[r2SCAN+rVV10] BiInTe2 (R-3m): density = 7.28 g/cm³, energy above competing phases = 43 meV/atom, cohesive energy = 2.82 eV/atom, states at Fermi level = 0.02 per eV per atom
[r2SCAN] La2N3Zr (Immm): density = 7.17 g/cm³, energy above competing phases = 68 meV/atom, cohesive energy = 6.27 eV/atom, states at Fermi level = 0.26 per eV per atom
[r2SCAN] La4SSb3 (P2/c): density = 6.03 g/cm³, energy above competing phases = 29 meV/atom, cohesive energy = 5.01 eV/atom, states at Fermi level = 0.30 per eV per atom
[r2SCAN+rVV10] Bi3S6Sn (Cmc21): density = 6.18 g/cm³, energy above competing phases = 97 meV/atom, cohesive energy = 3.33 eV/atom, states at Fermi level = 0.09 per eV per atom
[r2SCAN] Cu4Si4ThU (P4/mmm): density = 8.55 g/cm³, energy above competing phases = 0 meV/atom, cohesive energy = 5.08 eV/atom, states at Fermi level = 0.34 per eV per atom
[r2SCAN] AlOTi3 (Pm-3m): density = 4.47 g/cm³, energy above competing phases = 85 meV/atom, cohesive energy = 5.40 eV/atom, states at Fermi level = 0.99 per eV per atom
[r2SCAN] Fe7Ni (Im-3m): density = 8.07 g/cm³, energy above competing phases = 2 meV/atom, cohesive energy = 4.71 eV/atom, states at Fermi level = 0.29 per eV per atom
[r2SCAN] Ge3Y2 (Immm): density = 6.02 g/cm³, energy above competing phases = 25 meV/atom, cohesive energy = 4.78 eV/atom, states at Fermi level = 0.32 per eV per atom
[r2SCAN] Ca4Mg3 (R-3): density = 1.69 g/cm³, energy above competing phases = 36 meV/atom, cohesive energy = 1.98 eV/atom, states at Fermi level = 0.91 per eV per atom
[r2SCAN] Au5InSr (I-4m2): density = 13.57 g/cm³, energy above competing phases = -10 meV/atom, cohesive energy = 3.53 eV/atom, states at Fermi level = 0.26 per eV per atom
[r2SCAN] NdPdSn (P-62m): density = 8.87 g/cm³, energy above competing phases = -73 meV/atom, states at Fermi level = 0.32 per eV per atom
[r2SCAN] Al54N53P (R3): density = 3.25 g/cm³, energy above competing phases = 25 meV/atom, cohesive energy = 5.77 eV/atom
[r2SCAN] KP2Rh2 (I4/mmm): density = 5.10 g/cm³, energy above competing phases = -100 meV/atom, cohesive energy = 4.55 eV/atom, states at Fermi level = 0.27 per eV per atom
[r2SCAN] CeIrGa (Pnma): density = 11.42 g/cm³, energy above competing phases = -71 meV/atom, cohesive energy = 5.54 eV/atom, states at Fermi level = 1.00 per eV per atom
[r2SCAN+rVV10] Se3Ta2 (P21/m): density = 9.98 g/cm³, energy above competing phases = 7 meV/atom, cohesive energy = 5.83 eV/atom, states at Fermi level = 0.38 per eV per atom [measured: density = 10.04 g/cm³ (Mo2S3 type, X-ray density, X-ray diffraction)]
[r2SCAN+rVV10] S2Ti (R-3m): density = 2.93 g/cm³, energy above competing phases = 27 meV/atom, cohesive energy = 5.18 eV/atom [measured: S2Ti (P-3m1): density = 3.22 g/cm³ (293 K), cohesive energy = 4.94 eV per atom (heats of formation)]
[r2SCAN] AlGeMn (Imm2): density = 6.02 g/cm³, energy above competing phases = 146 meV/atom, cohesive energy = 3.64 eV/atom, states at Fermi level = 0.29 per eV per atom [measured: AlGeMn (tetragonal, P4/nmm): density = 5.65 g/cm³]
[r2SCAN+rVV10] LiAlF4 (P21/c): density = 3.20 g/cm³, energy above competing phases = 6 meV/atom, cohesive energy = 5.15 eV/atom
[r2SCAN+U] K2Ni2TeO6 (C2/m): density = 4.67 g/cm³, energy above competing phases = -36 meV/atom
[r2SCAN+D4] SbTe (P-3m1): density = 6.34 g/cm³, energy above competing phases = 6 meV/atom, states at Fermi level = 0.02 per eV per atom
[r2SCAN+U] BiCa8Mo15O32 (C2/m): density = 5.61 g/cm³
[r2SCAN] BaSrCuSi (R3m): density = 3.86 g/cm³, energy above competing phases = 27 meV/atom, cohesive energy = 3.43 eV/atom, states at Fermi level = 0.68 per eV per atom
[r2SCAN] MgPdF6 (R-3): density = 4.24 g/cm³, energy above competing phases = -69 meV/atom, cohesive energy = 3.74 eV/atom [measured: density = 4.21 g/cm³ (LiSbF6 type, X-ray)]
[r2SCAN+rVV10] HfNaSb2 (R-3m): density = 6.81 g/cm³, cohesive energy = 3.82 eV/atom, states at Fermi level = 0.324 per eV per atom
[r2SCAN] CaZnSi (P-6m2): density = 3.46 g/cm³, energy above competing phases = 40 meV/atom, cohesive energy = 3.23 eV/atom, states at Fermi level = 0.36 per eV per atom
[r2SCAN+rVV10] wurtzite SZn (P63mc): density = 4.18 g/cm³, energy above competing phases = -568 meV/atom, cohesive energy = 3.35 eV/atom [measured: density = 4.09 g/cm³ (wurtzite 2H, X-ray density); SZn (phase not stated): cohesive energy = 3.18 eV per atom (bulk 3D crystal)]
[r2SCAN] defect chalcopyrite HgIn2Te4 (I-4): density = 6.15 g/cm³, energy above competing phases = -16 meV/atom, cohesive energy = 2.46 eV/atom [measured: density = 6.3 g/cm³ (defect chalcopyrite, structure assignment uncertain)]
[r2SCAN] CaNiGe3 (I4mm): density = 5.83 g/cm³, energy above competing phases = 15 meV/atom, cohesive energy = 4.12 eV/atom, states at Fermi level = 0.31 per eV per atom
[r2SCAN] N8NbTi15 (Imm2): density = 5.17 g/cm³, energy above competing phases = 13 meV/atom, cohesive energy = 6.22 eV/atom, states at Fermi level = 0.44 per eV per atom
[r2SCAN] Ca8C (Fm-3m): density = 1.66 g/cm³, cohesive energy = 2.66 eV/atom, states at Fermi level = 0.914 per eV per atom
[r2SCAN] BaGe7N10 (Pc): density = 5.21 g/cm³, energy above competing phases = 29 meV/atom, cohesive energy = 4.57 eV/atom
[HSE06] Hf2AgN (P63/mmc): density = 12.25 g/cm³, energy above competing phases = 102 meV/atom